At the HISS+SOC level, rhombohedral In₇As₂P₅ in R3m shows a calculated smallest direct gap of 1.171 eV.
According to r2SCAN0, rhombohedral Pb₄GeSe₂Te₃ in R3m (with the lattice vectors of Pb₄SnSe₂Te₃) has a calculated smallest direct gap of 1.683 eV.
At the HSE12s level, monoclinic SnTi₂ZrS₈ in P2/m ((001) plane strained biaxially by -0.75%) shows a calculated smallest direct gap of 1.278 eV.
At the rev-vdW-DF2 level, Mg2ZnCdTe4 in Pm (-1.2% biaxial strain in the (001) plane) shows a calculated smallest direct gap of 1.408 eV.
At the HSE06 level, tetragonal MgNaRbSe₂ in I4̄m2 (with the lattice vectors of RbNaCdSe₂) shows a calculated smallest direct gap of 3.071 eV.
At the optB88-vdW level, orthorhombic CaBa₃Te₄ in Cmmm ((001) plane strained biaxially by -1%) shows a calculated smallest direct gap of 1.900 eV.
At the HSE06 level, monoclinic Bi₂Ag₂RbNa₃ in Pm shows a calculated smallest direct gap of 0.884 eV.
At the PBE0 level, orthorhombic Pt₃TiZr₂GeSi₂ in Imm2 (+2.25% shear deformation between [010] and [001]) shows a calculated smallest direct gap of 2.561 eV.
According to PBEsol, orthorhombic HfZnO₃ in Pnma has a calculated smallest direct gap of 2.914 eV.
According to LC-ωPBE, orthorhombic sodium tin tribromide in Cmc2₁ ((010) plane strained biaxially by +1%) has a calculated smallest direct gap of 7.581 eV.
According to DSH, 1T-hafnium(IV) sulfide in P3̄m1 (uniaxial strain ∥ [11̄00]: +3%) has a calculated smallest direct gap of 2.687 eV.
According to HSE06, tetragonal CdCuAgSiSe₄ in I4̄ has a calculated smallest direct gap of 1.426 eV and a hole mass (harmonic mean over directions) of 0.358 m_e.
At the HSE06 level, RbKCdO2 in I4mm shows a calculated smallest direct gap of 2.942 eV.
At the evGW0@r2SCAN level, monoclinic PbSrBa₂Se₄ in P2/m ((001) plane strained biaxially by +1.5%) shows a calculated smallest direct gap of 3.206 eV.
According to MGGAC, rhombohedral ZnGeSe₃ in R3̄ has a calculated smallest direct gap of 1.102 eV.
At the HSE06 level, orthorhombic MoBiN₃ in Cmcm shows a calculated smallest direct gap of 1.796 eV.
As measured, unstrained Bi2O3 (β, tetragonal, P-421c) has a band gap of 2.58 eV. According to r2SCAN0+SOC, HP-bismuth sesquioxide in P31c ((0001) plane strained biaxially by -0.8%) has a calculated smallest direct gap of 3.694 eV, an energy relative to the unstrained cell of 0.769 meV/atom and a mean in-plane stress, positive in tension of -0.948 GPa.
At the HSE06 level, thortveitite-type indium pyrosilicate (uniaxial strain ∥ [010]: -1.6%) shows a calculated smallest direct gap of 4.864 eV.
At the HSEsol level, tetragonal silver tetrachlorogallate in I4̄ shows a calculated smallest direct gap of 4.867 eV.
According to DD-RSH-CAM, tetragonal SnZn₂Se₄ in I4̄ (P = 1.5 GPa) has a calculated smallest direct gap of 2.081 eV.
At the WC level, tetragonal Li₃NaSe₂ in P4̄m2 (with the lattice vectors of NaLi₃S₂) shows a calculated smallest direct gap of 3.096 eV.
According to B1WC, Cd2SnTe2Se2 in P2 (at 6 GPa) has a calculated smallest direct gap of 0.921 eV.
At the HSE06 level, monoclinic AlScCs₂Te₄ in C2 shows a calculated smallest direct gap of 2.885 eV.
According to HSE12s, Al4NAs2P in R3m has a calculated smallest direct gap of 0.442 eV, a hole mass (harmonic mean over directions) of 0.290 m_e, a shear modulus (Hill average) of 28.90 GPa, a Young's modulus (Hill average) of 78.69 GPa, an elastic constant C11 of 121.0 GPa and an elastic constant C12 of 96.55 GPa.